First-principles data

| crystal | case | method | remark | transition-state energy relative to the separated reactants [eV] | activation barrier from the adsorbed state [eV] | TS energy on the inhibited surface relative to that on the uninhibited surface, each at its best site [eV] | ΔE_rxn (separated reactants → adsorbed products) [eV] | ΔEr for non-interacting reactants going to non-interacting products [eV] |
|---|---|---|---|---|---|---|---|---|
| OH-terminated amorphous SiO2 (4.1 OH nm⁻²) | reaction O-H* + AlMe2(OiPr) → O-AlMe(OiPr)* + CH4 (AlMe2(OiPr) = isopropoxodimethylaluminium) at a full inhibitor layer of bis(dimethylamino)dimethylsilane (bound by SiMe2(NMe2)2 + H* → SiC4H12N* + C2H7N; 2.1 per nm²), surface cell area 1.45 nm² | rev-vdW-DF2//r2SCAN+rVV10 | not checked against measurements; one patch of a glass that a learned potential made; the slab has a lower form | 0.09 | 1.33 | 1.11 | -1.45 | -1.53 |